First-principles data

With DFT (PBEsol), we obtain for Cu2ScInS3Te in P1 (remark: doubtful: the cell and its end members may not have kept one structure) an energy of mixing from Cu2In2S3Te and Cu2Sc2S3Te in the C2 structure of 40.47 meV/atom.